{"formula": "SrAuAg2", "sg": "R3m", "case": "(11-20) surface, 4.7 Å film", "xc": "LDA", "calculated band gap [eV]": 0.00}
{"formula": "Co4Pd", "sg": "R-3m", "case": "(11-20) surface, 8.9 Å film", "xc": "HSEsol", "calculated band gap [eV]": 0.00}
{"formula": "LaYNiCu", "sg": "F-43m, cubic", "xc": "OFR2", "calculated band gap [eV]": 0.00}
{"formula": "Mg3La3AuIn2", "sg": "P-62m, hexagonal", "xc": "HSE06", "calculated band gap [eV]": 0.00}
{"formula": "Sr2PtH6(110) slab", "sg": "Cmce, orthorhombic", "case": "5.1 Å film", "xc": "HSE06", "calculated band gap [eV]": 3.43}
{"formula": "SnGeSeTe(11-20) slab", "sg": "R3m, rhombohedral", "case": "6.3 Å film", "xc": "GLLB-SC", "calculated band gap [eV]": 1.07}
{"formula": "Sc3Rh", "sg": "Pnma", "case": "(010) surface, 8.4 Å film", "xc": "optPBE-vdW", "calculated band gap [eV]": 0.00, "experiment": "bulk Sc3Rh (phase not stated): band gap = 0 eV (a metal, no gap)"}
{"formula": "AlSb", "sg": "P42/mnm", "xc": "HSEsol", "calculated band gap [eV]": 1.27, "experiment": "AlSb (zincblende, F-43m): band gap = 1.65 eV"}
{"formula": "Ag2CrGaF8(010) slab", "sg": "Cmmm, orthorhombic", "case": "11.4 Å film", "xc": "r2SCAN+rVV10", "calculated band gap [eV]": 2.32}
{"formula": "ordered Ga0.7Al0.3(100) slab", "sg": "C2/m, monoclinic", "case": "14.8 Å film", "xc": "HSE12s", "calculated band gap [eV]": 0.00}
{"formula": "MgTaPt2(110) slab", "sg": "P4/mmm, tetragonal", "case": "10.1 Å film", "xc": "rev-vdW-DF2", "calculated band gap [eV]": 0.00}
{"formula": "YHf5N6(010) slab", "sg": "C2/m, monoclinic", "case": "14.5 Å film", "xc": "HSE06", "calculated band gap [eV]": 0.00}